Simulation summary

β-sodium azide | PBEsol+D3(BJ) | hole mass (harmonic mean over directions) 2.295 m_e
magnesium germanium nitride (MgGeN₂) (P3m1), -1.5% equibiaxial strain in (0001) | r²SCAN (remark: doubtful) | hole mass (harmonic mean over directions) 0.699 m_e
carbon dioxide phase V | GGA-PBEsol (remark: doubtful) | hole mass (harmonic mean over directions) 1.605 m_e
rhombohedral potassium metaniobate, at 2 GPa | GGA-PBEsol (remark: doubtful) | hole mass (harmonic mean over directions) 1.455 m_e